Simulation summary

| Crystal | Symmetry | System | Functional | Remark | Hole eff. mass (directional harmonic avg.) [mₑ] |
|---|---|---|---|---|---|
| C$_6$H$_6$S$_6$ | P2$_1$/c | at 3 GPa | HISS | doubtful | 3.759 |